Simulation summary

## α-Al2O3 in R-3c, interstitial C, charge +1, spin 1/2, about C1 symmetry, nucleus: O with 1 C at 1.45 Å and 3 Al at 1.94 to 2.08 Å, 1.45 Å from the atom with the most spin
hybrid DFT (HSE06) results
remark: this charge is never the stable one
principal component of A(¹⁷O) with the smallest absolute value: -0.94 MHz
intermediate-magnitude principal value of the ¹⁷O hyperfine tensor: 1.12 MHz
¹⁷O principal hyperfine coupling constant (largest in magnitude): -26.8 MHz
core-polarisation term of the isotropic ¹⁷O HFCC: 4.79 MHz

## m-HfO₂, copper incorporated on the hafnium sublattice, charge -1, spin 1, about C1 symmetry, nucleus: O with 3 Hf at 2.13 to 2.22 Å and 1 Cu at 2.15 Å, 2.15 Å from the atom with the most spin
hybrid DFT (HSE06) results
remark: the ground state is unsure
principal component of A(¹⁷O) with the smallest absolute value: -8.25 MHz
intermediate-magnitude principal value of the ¹⁷O hyperfine tensor: -9.35 MHz
¹⁷O principal hyperfine coupling constant (largest in magnitude): -35.3 MHz
core-polarisation term of the isotropic ¹⁷O HFCC: 7.34 MHz

## alpha-quartz SiO2 in P3221, C on Si's site next to interstitial O, charge -1, spin 1/2, about C1 symmetry, nucleus: O with 2 Si at 1.58 to 1.71 Å, 2.34 Å from the atom with the most spin
hybrid DFT (HSE06) results
remark: this charge is never the stable one
principal component of A(¹⁷O) with the smallest absolute value: -9.40 MHz
intermediate-magnitude principal value of the ¹⁷O hyperfine tensor: -9.60 MHz
¹⁷O principal hyperfine coupling constant (largest in magnitude): -30.5 MHz
core-polarisation term of the isotropic ¹⁷O HFCC: 5.21 MHz